Calculated properties

Task: estimate the dielectric-dependent r2SCAN hybrid on r2SCAN geometries result for 30° Shockley partials in cubic CdTe (cadmium(II) telluride) (space group No. 216) (Burgers vector 1/6⟨112⟩, line along ⟨110⟩, glide plane (111), core structure: glide set, unreconstructed, dipole array with cores 22 Å apart) (remark: not checked against measurements).
Answer: average line energy of the Cd- and Te-terminated dislocation cores, sum of core, elastic strain and fault terms 0.213 eV/Å

Q: What does r2SCAN ΔSCF give for a Ga atom (neighbours O at 1.88, 1.93, 1.93 and 2.14 Å; H at 1.55 Å; nearest metal Ga at 2.88 Å; 1.55 Å from the defect) at an O vacancy holding one H (charge -1; as H on metal; the missing O was bonded to 3 Ga; nearest metals Ga at 1.6 Å, Ga at 1.8 Å, Ga at 2.1 Å, Ga at 3.4 Å and Ga at 3.4 Å) in a-Ga-Zn-O (cation ratio Ga:Zn = 5:1) (remark: not checked against measurements; a learned potential made the glass; metals trap two of the electrons, and in HSE06 such forms are almost never as stable as charge +1; without the cell's charged background, about 0.2 eV higher per unit of positive charge)?
A: The Ga 2p XPS binding energy shift vs. the mean over Ga atoms in the defect-free film is -0.79 eV.

Q: What does transition-state theory on ωB97M-V//r2SCAN+rVV10 give for the reaction O-H* + HfCl4 → O-HfCl3* + HCl on amorphous SiO2 with 4.1 OH per nm² (1.45 nm² cell, gas at 10 Pa) (remark: not checked against measurements; one patch of a glass that a learned potential made; the slab has a lower form)?
A: The Arrhenius activation energy for product desorption into the gas phase at 250 °C is 0.41 eV and the log10 of the first-order rate constant for desorption of the gaseous product in s⁻¹ at 250 °C is 11.7.

Q: What does rev-vdW-DF2 give for Al(C2H5) adsorbed on Al-terminated γ-TiAl(110)?
A: The net adsorbate charge (Bader partitioning of the electron density) is -0.11 e, the Δφ on adsorption at 1.37 nm² per adsorbate is -0.12 eV and the harmonic ν_max of the adsorbate is 2985 cm⁻¹.

Task: estimate the B3LYP-D4/C-PCM result for the fifth transition state in the aqueous cleavage of the Si-N bond of Si(NH2)2(OH)-NHSiH3 (a cluster model of silicon nitride) by acid hydrolysis with H3O⁺ (3 further explicit waters, etchant at 1 mol/L, associative path; at this point: Si-N breaks).
Answer: Si-N bond distance (bond to the leaving group) 2.627 Å and imaginary frequency magnitude 105 cm⁻¹

Task: estimate the LAK on r2SCAN geometries result for an O vacancy holding one H (charge 0; as H on metal; the missing O was bonded to 2 In and 1 Zn; nearest metals Zn at 1.7 Å, In at 2.3 Å, In at 2.4 Å, Ga at 3.2 Å and Ga at 3.7 Å) in amorphous InGaZnO4 of low density (4.75 g/cm³) (remark: not checked against measurements; a learned potential made the glass; this form is never the stable one in HSE06).
Answer: In, Ga and H hyperfine-induced ESR width (SD of the full spectrum about its centre) 494.9 mT, rms EPR linewidth ΔB_rms (whole pattern, In, Ga and H hyperfine structure, top-contributing nucleus left out) 32.0 mT and spin participation number divided by the number of atoms in the cell (N ≈ 170) 0.034

Task: estimate the r2SCAN+rVV10 on rev-vdW-DF2 geometries result for an ordered monolayer of the silanetriol C2H8O3Si (O-H* + R-Si(OH)3 → O-Si(OH)2R* + H2O, R = ethyl) on OH-terminated α-Al2O3(0001) with a bridging OH density of 15.3 nm⁻² (3.41 molecules/nm², 2 per cell) (remark: this kind of calculation missed its lab check; such changes were mostly too negative; the silanes aren't cross-linked).
Answer: coating-induced vacuum level shift without band bending 1.49 eV

Q: What does HSE give for an iron substitutional on indium (Fe_In) in zincblende indium(III) phosphide (space group No. 216) (remark: this method missed its lab check on levels)?
A: The emission bandwidth at 300 K for electron capture by a center of charge 0 is 0.22 eV.

Q: What does B2GP-PLYP-D3(BJ)//ωB97X-D3(BJ) give for dissociative electron attachment to gas-phase As(OH)3 forming OH⁻ and As(OH)2 (remark: not checked against measurements)?
A: The minimum energy thermochemically required for the reaction at 0 K is 2.13 eV.

Q: What does r2SCAN with HSE06 band edges give for germanium at a substitutional site (Ge_C) in diamond (carbon) (dopant-favourable growth limit, (Δμ_Ge, Δμ_C) = (0, 0.12) eV with respect to the elements) (remark: not converged with the cell's size; the defect may not keep this charge in a larger cell; not checked against measurements)?
A: The defect formation energy of the +1 charge state for EF at the valence band edge is 7.21 eV.

Task: estimate the ωB97M-V//ωB97X-D3(BJ) result for the gas-phase dissociation GeMeCl3⁻ → GeCl3⁻ + CH3 (remark: not checked against measurements).
Answer: reaction energy for dissociation at 0 K 0.73 eV

Q: What does one-shot HSE06 on r2SCAN+rVV10 orbitals and geometries give for an isolated slab with 6 metal-atom layers built from bulk P21/c Hf0.5Zr0.5O2 in the (001) orientation (alternating Hf and Zr planes, 2×1 supercell, clean surfaces) (remark: not checked against measurements; the k-mesh can miss a band edge)?
A: The ionization energy of the surface with the higher vacuum level is 8.58 eV, the ionization energy of the surface with the lower vacuum level is 8.10 eV, the EA (higher-vacuum-level surface) is 3.27 eV, the EA (lower-vacuum-level face) is 2.80 eV and the calculated band gap (counting any surface states) is 5.30 eV.